First-principles data

diamond-cubic Ge (space group No. 227), substitutional vanadium atom | DFT-HSE06 | minimum V–Ge interatomic distance in charge state 0 2.49 angstrom | displacement of V from the lattice site in charge state 0 0.23 angstrom | minimum V–Ge interatomic distance in charge state -1 2.45 angstrom | displacement of V from the lattice site in charge state -1 0.12 angstrom
dissociative electron attachment to gas-phase C2H3F yielding F⁻ and C2H3, parent molecule: fluoroethylene | r²SCAN-D4//ωB97X-D3(BJ) (remark: not checked against measurements) | thermochemical reaction threshold ΔE(0 K) 1.89 eV
dissociation of adsorbed SiH2Cl2 into adsorbed SiH2Cl and Cl on the Si/Ti-terminated Ti5Si3(0001) surface | rev-vdW-DF2 (remark: the program warned about an electronic state; the barrier may be too low, as DFT didn't follow the whole path; it probably has a faster way to split) | breaking Cl-Si bond distance at the TS 2.74 angstrom | magnitude of the imaginary frequency at the transition state in the rigid-slab approximation 49 cm⁻¹ | net Bader charge of the adsorbate at the transition state -1.20 e | zero-point vibrational energy correction to the forward reaction barrier -0.02 eV
Zn at the Σ5 [001] symmetric tilt grain boundary with (210) boundary plane in fcc Rh, solute in place of Rh, solute density per area 6.19 nm⁻² | r²SCAN + Landauer transport (remark: this method missed its lab check on pure metals' clean boundaries; may not be converged) | impurity-induced excess boundary resistance (resistance × area) 0.401 fΩ m² | ASR (area-specific resistance) 0.710 fΩ m² | ⟨R⟩, average electron reflection probability 62.6 % | Landauer G/A 0.8817 ×10¹⁵ S/m²
non-crystalline Al2O3 with 7.2 surface OH groups per square nanometer, reaction O-H* + AlMe2(OiPr) → O-AlMe2* + iPrOH (AlMe2(OiPr) = isopropoxodimethylaluminium) at a full inhibitor layer of acetic acid (bound by AcOH + OH* → C2H3O2* + H2O; 5.4 per nm²), less one molecule per cell,, 1.11 nm² surface unit cell | optB88-vdW//r²SCAN+rVV10 (remark: not checked against measurements; one patch of a glass that a learned potential made; the reference layer relaxed to a lower form; the slab has a lower form) | TS energy relative to separated reactants -0.04 eV | ΔE‡ (from the adsorbed state) 1.65 eV | shift of the transition-state energy by the inhibitor, inhibited less uninhibited surface, each at its best site 2.37 eV | ΔE_r for forming the adsorbed products from the non-interacting reactants -0.82 eV | net reaction energy with reactants and products at infinite separation -0.57 eV
the reaction CH2CCHCCH* → CHCCHCCH* + H* on Al/Ir-terminated IrAl(110) | rev-vdW-DF2 (remark: not checked against measurements) | reaction energy relative to isolated adsorbed species, without coadsorbate interactions -0.09 eV
unsupported 5-cation-layer Hf0.5Zr0.5O2 (101) slab cleaved from the tetragonal P42/nmc phase, indexed with a = 3.6 Å, b = 3.6 Å, c = 5.2 Å, alternating Hf/Zr layers, coverage of 3 HCl per 45 Å² surface cell on each side | r²SCAN+rVV10 (remark: not checked against measurements; it may have no barrier to the lower form; sensitive to the arrangement of H; only metastable) | layer-resolved ECoN, cation layer 1 from the higher-E_vac surface 6.2 | layer-resolved ECoN, cation layer 2 from the higher-E_vac surface 6.2 | layer-resolved ECoN, cation layer 3 from the higher-E_vac surface 6.3 | layer-resolved ECoN, cation layer 4 from the higher-E_vac surface 6.2 | layer-resolved ECoN, cation layer 5 from the higher-E_vac surface 6.0
H3PO4-assisted Si(NHSiH3)2F-NHSiH3 + H2O reaction (aqueous Si–N cleavage, silicon nitride cluster model), explicit solvation by 3 further H2O, 1 mol dm⁻³ etchant, by an associative mechanism | LC-ωPBE-D3(BJ)/SMD//B3LYP-D4 (remark: this method missed its lab check) | Gibbs free energy of the reactant complex relative to the separated reactants at 25 °C 28.4 kJ mol⁻¹ | relative Gibbs energy of intermediate 1 (adduct, 25 °C, separated reactants = 0) 30.5 kJ mol⁻¹ | Gibbs free energy of TS2 (2 H transfers) relative to the separated reactants at 25 °C 31.4 kJ mol⁻¹ | Gibbs free energy of the second intermediate (adduct) relative to the separated reactants at 25 °C 4.3 kJ mol⁻¹ | ΔG‡ for H transfer via TS3 measured from the separated reactants at 25 °C 23.8 kJ mol⁻¹ | relative free energy ΔG of the adduct INT3 at 25 °C with the separated reactants as reference 3.2 kJ mol⁻¹